Computed values

Within r²SCAN, Mo4SnPb3O16 in R3 is found to have a highest zone-centre vibration of the computed cell of 930.6 cm⁻¹ and an energy of mixing from MoSnO4 and MoPbO4 in the P213 structure of -2.381 meV/atom.
BeMn3Te4 in P3m1 (on the lattice of BeCd3Te4) was studied in GGA-PBEsol, where its net moment equals 1.9 μB/atom.
monoclinic FeCaOTe in P21/m was studied in HSE (remark: doubtful: differences from other cells or methods may come from unequal k-meshes, smearings or other settings), where its largest spin moment on one atom equals 3.349 μB.
Ta2W2CN3 in P3m1 was studied in GGA-PBEsol, where its bulk modulus equals 379 GPa.
Within WC, triclinic AgSO4 in P-1 (+3% biaxial strain in the (010) plane) is found to have a volume of 14 Å³/atom.
Within LDA, orthorhombic Ta5WC6 in C222 (remark: doubtful: it includes the strain energy of another functional's geometry) is found to have an energy of formation of 0.1 eV/atom.
Within EAM (force field), tetragonal Pt8Mo in I4/mmm is found to have an elastic constant C44 of 71.87 GPa, a Poisson's ratio (Hill average) of 0.400, a longitudinal speed of sound in a polycrystal of 4.073 km/s, a transverse speed of sound in a polycrystal of 1.664 km/s and an elastic Debye temperature of 226.7 K.
Within r²SCAN, orthorhombic AlGa3BAs5 in Imm2 is found to have a lattice constant a of 3.863 Å, a lattice constant b of 3.873 Å, a lattice constant c of 27.89 Å, a density of 4.948 g/cm³ and a mean distance to the nearest neighbour of 2.365 Å.